DFT results

| compound | space group | method | bulk modulus [GPa] | lab value |
|---|---|---|---|---|
| germanium diselenide | #166 | r2SCAN+rVV10 | 38 | - |
| Fe3Ni2 | #139 | r²SCAN | 182 | Fe0.60Ni0.40 (alloy, Fm-3m): bulk modulus = 129 GPa (paramagnetic-state modulus) |
| Ba2Hf7O16 | #148 | r²SCAN | 197 | - |
| TiSnO4 | Cmmm | r2SCAN+U | 221 | - |